Computed values

ordered Sn1.5Ge1.5N4 [P-6], -1% uniaxial strain parallel to [1-100] / GGA-PBEsol (remark: doubtful: the differences between the cells may be largely numerical noise or rounding) / me* 0.16 m_e
chalcopyrite CuBS2, biaxially strained by +1.2% in the (001) plane / GGA-PBEsol / me* 0.43 m_e
ordered PbZr0.5Ti0.5O3 [I4/m] / optB86b-vdW (remark: doubtful) / me* 0.81 m_e
LiYSeTe [P3m1] / GGA-PBE / me* 0.55 m_e